Task: estimate the r²SCAN+rVV10 result for a free-standing (110) film of 4 cation layers cut from α-PbO2-type (Pbcn) SnO2 (indexed on a 4.7 × 5.7 × 5.2 Å cell, with 2 HF taken up on each face per 39 Å² cell) (remark: not checked against measurements).
Answer: mean bond length of F bound to 1 cation (at the surface) 1.94 Å, mean Bader charge of F bound to 1 cation (at the surface) -0.73 e, mean bond length of O bound to 3 cations (at the surface) 2.06 Å, mean Bader charge of O bound to 3 cations (at the surface) -1.30 e, mean bond length of OH bound to 2 cations (at the surface) 2.09 Å and mean Bader charge of OH bound to 2 cations (at the surface) -0.61 e